Simulation summary

Crystal, Symmetry, System, Method, Remark, net magnetization [Bohr magnetons per atom]
Al2 Fe3, "Fdd2, no. 43", "(010)-oriented surface, 12.3 Å thick", PBEsol, "doubtful: the cells may differ in a second way, such as a distortion that only some of them made, so their differences needn't come from the stated change", 1.18
V2CdCl6, C2/m, "sheet, 1 layer", HSE06, not the ground state, 0.67
B1 Fe1 Ta1, "P-62m, no. 189", "(10-10)-oriented surface, 5.1 Å thick", r²SCAN, -, 0.61
Mn1 Pt2 Zn8, "Immm, no. 71", "(001)-oriented surface, 10.5 Å thick", SOGGA, not the ground state, 0.27
Br2 Cl4 Rb2 Ru1, "I4/mmm, no. 139", -, rMS-RPBEl, -, 0.22
Ag1 P2 S6 V1, "P2/c, no. 13", "two-dimensional (2D) nanosheet, 1-layer slab", r²SCAN+D3(BJ), not the ground state, 0.20
C3 Co6 In2 Mg1 Ru3, "C2/m, no. 12", -, HISS, -, 0.52
GdCrO4 zircon, -, "(110)-oriented surface, 10.1 Å thick", PBEsol, -, 1.33
Fe1 Hg1 O1, "C2/m, no. 12", "(100)-oriented surface, 4.3 Å thick", PBEsol+SOC, -, 1.00
Au3 Mn1, -, "thin (100)-oriented layer, ~8 Å thick, outermost Au replaced by Ag", r²SCAN, -, 1.11
FeCo3Pd2, P-3m1, -, HSE06, -, 1.61
Au2 Cu1 Ti1, "P4/mmm, no. 123", -, BEEF-vdW, -, 0.19